Formula	Symmetry	System	Method	Mean outward NN displacement Δr around the defect [angstrom]	Maximum atomic displacement in the host lattice [angstrom]
ScCu9In2	C2/m, monoclinic	neutral antisite Cu on the In sublattice (Cu_In), 36-atom simulation cell	r2SCAN	-0.054	0.170
Rh3Ni	Pmmm, orthorhombic	neutral antisite Ni on the Rh sublattice (Ni_Rh) (next to 2 Ni and 10 Rh), 32-atom simulation cell	r2SCAN	-0.020	0.024
Pd4AuAl	C2/m	neutral Au vacancy, 36-atom cell	r2SCAN	-0.059	0.116
LaAg5	F-43m, cubic	neutral antisite Ag on the La sublattice (Ag_La), 24-atom simulation cell	r2SCAN	-0.076	0.100
Rb₂KAg₃Sb₂	R-3m	neutral K-on-Rb antisite defect, 32-atom supercell	r2SCAN	-0.030	0.139
MgCu3Zn9	P-1, triclinic	neutral vacant Cu site (Va_Cu) (next to 10 Zn), 26-atom simulation cell	r2SCAN	-0.046	0.113
Y2Ni4Ge3Si	P-4m2	neutral Ni vacancy (site 1 of 3), 30-atom cell	r2SCAN	-0.068	0.091
RuCo3Si8	Fmmm, orthorhombic	neutral vacant Co site (Va_Co) (site 1 of 2), 24-atom simulation cell	r2SCAN	-0.034	0.200